| compound | space group | system | theory | remark | result |
|---|---|---|---|---|---|
| niobium digermanide | No. 139 | +1.5% biaxial strain in the (001) plane | r2SCAN+D3(BJ)-ATM+SOC | - | volume 16.5 Å³/atom |
| Ta-Mn-Ni compound TaMnNi2 | No. 139 | - | RPA@PBEsol | doubtful: it includes the strain energy of another functional's geometry | ΔEf -0.17 eV per atom |
| Si2H4O2SSe | No. 7 | - | HSE06+D3 | - | cell length a 5.626 angstrom; unit cell dimension b 6.282 angstrom; c lattice constant 8.664 angstrom; density ρ 2.305 g cm⁻³; mean distance to the closest neighbouring atom 1.585 angstrom; ∠(a, c) of the conventional cell 107.0 deg |
| La-Cu-Pb compound LaCuPb | No. 186 | -1.5% biaxial strain in the (10-10) plane | PBEsol | - | average DOS within approximately ±0.2 eV of the Fermi level 0.184 states/eV per atom; strain energy per atom 4.060 meV atom⁻¹; mean in-plane stress σ∥ (positive = tensile) -1.812 GPa |